Calculations on the aqueous cleavage of the Si-Ge bond of Si(OH)2F-GeH3 (a cluster model of SiGe) by F⁻ (3 further explicit waters, etchant at 1 mol/L, associative path) with ωB97M-V/SMD//B3LYP-D4 (remark: this method missed its lab check; ωB97M-V's barriers for Ge and SiGe are far above those from measured etch rates) yield a gas-phase ΔE_el part of the activation Gibbs energy at 25 °C of -133.9 kJ mol⁻¹, an implicit solvation contribution to the free energy barrier at 25 °C of 96.6 kJ mol⁻¹, a zero-point component ΔE_ZPE of the Gibbs activation energy at 25 °C of 9.5 kJ mol⁻¹, a thermal enthalpy contribution to ΔG‡ at 25 °C of -3.7 kJ mol⁻¹ and a −TΔS contribution to ΔG‡ at 25 °C of 62.4 kJ mol⁻¹. With ωB97M-V/SMD//B3LYP-D4, we obtain for the aqueous cleavage of the Si-O bond of SiF3-OSiH3 (a cluster model of SiO2) by H3PO4 (4 further explicit waters, etchant at 1 mol/L, associative path) (remark: this method missed its lab check) a gas-phase ΔE_el part of the activation Gibbs energy at 25 °C of 8.5 kJ mol⁻¹, an implicit solvation contribution to the free energy barrier at 25 °C of -44.1 kJ mol⁻¹, a zero-point component ΔE_ZPE of the Gibbs activation energy at 25 °C of 11.1 kJ mol⁻¹, a thermal enthalpy contribution to ΔG‡ at 25 °C of -5.0 kJ mol⁻¹ and a −TΔS contribution to ΔG‡ at 25 °C of 68.0 kJ mol⁻¹. Calculations on the cleavage of the Sc–O bond by HF in water for the Sc(OH)F(H2O)-OSc(OH)2(H2O) cluster model of Sc2O3 (1 M etchant, 3 more waters treated explicitly, bond from the metal to the incoming group forms first) with ωB97M-V/SMD//B3LYP-D4 (remark: this method missed its lab check; the metal has fewer neighbors than in many solids, so may react far more easily than its film; the metal may hold too few waters; ωB97M-V's barriers on metals are below measured ones; forms with a further bridge, which can be much lower, were left out) yield a gas-phase ΔE_el part of the activation Gibbs energy at 25 °C of 35.0 kJ mol⁻¹, an implicit solvation contribution to the free energy barrier at 25 °C of 8.8 kJ mol⁻¹, a zero-point component ΔE_ZPE of the Gibbs activation energy at 25 °C of 0.7 kJ mol⁻¹, a thermal enthalpy contribution to ΔG‡ at 25 °C of -5.4 kJ mol⁻¹ and a −TΔS contribution to ΔG‡ at 25 °C of 11.3 kJ mol⁻¹. With ωB97M-V/SMD//B3LYP-D4, we obtain for the aqueous cleavage of the Si-O bond of Si-OH at a corner of the cage Si4O6, whose other corners bear H (a cluster model of SiO2) by water (helped by H3PO4) (3 added explicit waters, c(etchant) = 1 mol/L, along the associative path) (remark: this method missed its lab check; a structure keeps a stray imaginary mode) a gas-phase ΔE_el part of the activation Gibbs energy at 25 °C of -56.7 kJ mol⁻¹, an implicit solvation contribution to the free energy barrier at 25 °C of 48.0 kJ mol⁻¹, a zero-point component ΔE_ZPE of the Gibbs activation energy at 25 °C of 9.8 kJ mol⁻¹, a thermal enthalpy contribution to ΔG‡ at 25 °C of -1.1 kJ mol⁻¹ and a −TΔS contribution to ΔG‡ at 25 °C of 58.9 kJ mol⁻¹. With ωB97M-V/SMD//B3LYP-D4, we obtain for the Si(OSiH3)3-NHSiH3 + H2F3⁻ reaction in water (Si–N cleavage, silicon oxynitride cluster model) (3 added explicit waters, c(etchant) = 1 mol/L, along the associative path) (remark: this method missed its lab check; ωB97M-V's Si-N barriers are far below those from measured etch rates) a gas-phase ΔE_el part of the activation Gibbs energy at 25 °C of -83.8 kJ mol⁻¹, an implicit solvation contribution to the free energy barrier at 25 °C of 56.2 kJ mol⁻¹, a zero-point component ΔE_ZPE of the Gibbs activation energy at 25 °C of 11.0 kJ mol⁻¹, a thermal enthalpy contribution to ΔG‡ at 25 °C of -5.1 kJ mol⁻¹ and a −TΔS contribution to ΔG‡ at 25 °C of 72.6 kJ mol⁻¹. With ωB97M-V/SMD//B3LYP-D4, we obtain for the aqueous cleavage of the Zn-O bond of Zn(OH)(H2O)2-OZn(OH)(H2O)2 (a cluster model of an oxide of In, Ga, Zn or Sn, such as IGZO or ITO) by HF with H3O⁺ (3 additional explicit water molecules, 1 M preassociated etchant, incoming ligand binds to the metal first) (remark: this method missed its lab check; the metal has fewer neighbors than in many solids, so may react far more easily than its film; the metal may hold too few waters; ωB97M-V's barriers on metals are below measured ones; forms with a further bridge, which can be much lower, were left out) a gas-phase ΔE_el part of the activation Gibbs energy at 25 °C of 27.5 kJ mol⁻¹, an implicit solvation contribution to the free energy barrier at 25 °C of 10.0 kJ mol⁻¹, a zero-point component ΔE_ZPE of the Gibbs activation energy at 25 °C of -3.1 kJ mol⁻¹, a thermal enthalpy contribution to ΔG‡ at 25 °C of -0.3 kJ mol⁻¹ and a −TΔS contribution to ΔG‡ at 25 °C of -0.3 kJ mol⁻¹. With ωB97M-V/SMD//B3LYP-D4, we obtain for the aqueous cleavage of the Si-O bond of Si(OH)3-OPO(OH)2 (a cluster model of phosphosilicate glass) by two HF (microsolvated by 3 additional H2O, c(preassociated etchant) = 1 mol/L, associative path) (remark: this method missed its lab check) a gas-phase ΔE_el part of the activation Gibbs energy at 25 °C of 46.3 kJ mol⁻¹, an implicit solvation contribution to the free energy barrier at 25 °C of -22.4 kJ mol⁻¹, a zero-point component ΔE_ZPE of the Gibbs activation energy at 25 °C of 2.0 kJ mol⁻¹, a thermal enthalpy contribution to ΔG‡ at 25 °C of -2.5 kJ mol⁻¹ and a −TΔS contribution to ΔG‡ at 25 °C of 5.3 kJ mol⁻¹. Calculations on the aqueous oxidation of the Si-Si bond of SiH(SiH3)2-SiH3 (a cluster model of silicon) by H2O2 (2 further explicit waters, etchant at 1 mol/L, multistep oxidation) with ωB97M-V/SMD//B3LYP-D4 (remark: this method missed its lab check) yield a gas-phase ΔE_el part of the activation Gibbs energy at 25 °C of 121.9 kJ mol⁻¹, an implicit solvation contribution to the free energy barrier at 25 °C of -40.3 kJ mol⁻¹, a zero-point component ΔE_ZPE of the Gibbs activation energy at 25 °C of -4.1 kJ mol⁻¹, a thermal enthalpy contribution to ΔG‡ at 25 °C of -1.7 kJ mol⁻¹ and a −TΔS contribution to ΔG‡ at 25 °C of 53.6 kJ mol⁻¹. With ωB97M-V/SMD//B3LYP-D4, we obtain for Si–Si bond cleavage in the SiGe cluster model Si(OH)3-Si(SiH3)(GeH3)2 by HF2⁻ in aqueous solution (3 added explicit waters, c(etchant) = 1 mol/L, along the associative path) (remark: this method missed its lab check) a gas-phase ΔE_el part of the activation Gibbs energy at 25 °C of -106.8 kJ mol⁻¹, an implicit solvation contribution to the free energy barrier at 25 °C of 82.0 kJ mol⁻¹, a zero-point component ΔE_ZPE of the Gibbs activation energy at 25 °C of 16.7 kJ mol⁻¹, a thermal enthalpy contribution to ΔG‡ at 25 °C of -3.3 kJ mol⁻¹ and a −TΔS contribution to ΔG‡ at 25 °C of 63.4 kJ mol⁻¹.